First-principles data

When orthorhombic Mo3CAs (Cmcm) (+1% equibiaxial strain in (001)) is calculated with r²SCAN+SOC, the theoretical band gap is 0.00 eV.
We ran mBEEF on D022 TaAl3 and found that its mean density of states in a window of roughly ±0.2 eV centred on EF is 0.153 states/eV per atom and its average electron speed at the Fermi level is 3.435 10⁵ m/s.
We ran hybrid DFT (HSE06) on Na5H4F (R-3m) (+0.5% biaxial strain in the (0001) plane) and found that its average volume per atom is 13.7 Å^3/atom.
We ran rev-vdW-DF2 on monoclinic HfPt2S6 (C2/m) and found that its theoretical band gap is 0.74 eV.
When rhombohedral GdTlSe2 (R-3m) is calculated with hybrid DFT (HSE06), the E_f is -1.54 eV/atom.
We ran HISS on rhombohedral Nb3Ti2Mo2 (R-3m) and found that its average volume per atom is 16.7 Å^3/atom.
When monoclinic RuCo2Ni (Cm) (+0.75% [100]/[010] shear strain) is calculated with DFT-PBEsol, the mean density of states in a window of roughly ±0.2 eV centred on EF is 1.466 states/eV per atom, the average electron speed at the Fermi level is 2.412 10⁵ m/s, the spin polarisation in the vicinity of the Fermi level is -7.22 %, the largest single-site spin moment (m_max) is 1.275 μ_B, the energy difference ΔE with respect to the unstrained lattice is 0.203 meV/atom and the τ is 0.788 GPa.
We ran LAK on Hf2PdNiSi4 (Pm) and found that its R(589 nm) is 52.58 %, its refractive index at a wavelength of 589 nm is 3.410, its optical extinction coefficient at a wavelength of 589 nm is 3.052, its refractive index at a wavelength of 193 nm is 1.817 and its optical extinction coefficient at a wavelength of 193 nm is 2.451.
When trigonal InYAl2N4 (P3m1) (+3% equibiaxial strain in (0001), other strain components zero) is calculated with evGW@r²SCAN, the theoretical band gap is 2.43 eV.
We ran PET-OMat-S (machine-learned potential) on hexagonal SrAg2Al3 (P6/mmm) and found that its E_f is -0.27 eV/atom.
When orthorhombic Ga2CrTeO8 (Cmmm) (+2.4% equibiaxial strain in (001)) is calculated with DFT (r2SCAN), the theoretical band gap is 0.24 eV.
In the lab, CdFe2O4 (Fd-3m) shows a band gap of 2.3 eV (n-type electrode). We ran hybrid DFT (HSE06) on orthorhombic CdFe2O4 (Imma) (using the MgFe2O4 cell parameters) and found that its theoretical band gap is 2.41 eV.
When monoclinic PuGe2 (C2/c) (under uniaxial strain of +0.75% in the [001] direction) is calculated with DFT-PBEsol, the largest single-site spin moment (m_max) is 4.944 μ_B.
When A15 Nb3Sn (Pm-3n) is calculated with AM05, the mean density of states in a window of roughly ±0.2 eV centred on EF is 1.495 states/eV per atom.
When triclinic Mn5FePt2Ni8 (P-1) (-2% equibiaxial strain in (001)) is calculated with DFT-PBEsol, the average volume per atom is 11.2 Å^3/atom.
When tetragonal Ca6SnSiO2 (P4/mmm) is calculated with r²SCANh, the theoretical minimum vertical band gap is 0.557 eV.
When Sc5Ga3N8 (Cmm2) is calculated with RPA@r²SCAN, the ΔE relative to the P2/m configuration is -5.170 meV/atom.
When C6H12S2 (P-1) (at 1.5 GPa) is calculated with evGW0@r²SCAN, the theoretical band gap is 5.01 eV.
When tetragonal Ag2NiSiTe4 (I-42m) is calculated with DFT (r2SCAN), the mean density of states in a window of roughly ±0.2 eV centred on EF is 0.634 states/eV per atom.
When tetragonal CHN (I4mm) is calculated with r²SCAN+rVV10, the conduction-band effective mass is 0.99 mₑ.
We ran DFT-PBEsol on Ti4Mn3Ru (Pmmm) and found that its average volume per atom is 13.1 Å^3/atom.
We ran DFT (LDA) on Zr2CrWN4 (C2/m) and found that its mean density of states in a window of roughly ±0.2 eV centred on EF is 0.308 states/eV per atom, its spin polarisation in the vicinity of the Fermi level is 14.70 % and its largest single-site spin moment (m_max) is 2.356 μ_B.
When In2Si2O7 (C2/m) is calculated with BEEF-vdW, the theoretical minimum vertical band gap is 3.121 eV.
We ran PBEsol+DMFT on monoclinic FeMnS3 (P2_1/m) and found that its theoretical band gap is 0.00 eV.